NiYO2 (No. 123), constrained to the LaNiO2 lattice by HISS => electronic DOS in a window of about ±0.2 eV centered on the Fermi energy 0.031 states/eV per atom, near-E_F spin polarization 71.24 %